## phosphorus at a Σ19 [1-10](116) symmetrical tilt grain boundary in body-centered cubic molybdenum, areal solute density 1.63 atoms/nm²
DFT-PBEsol results
remark: the same calculation in r2SCAN missed its lab check
E_seg at the most stable site (reference: most stable site in bulk Mo, negative = bound): -2.38 eV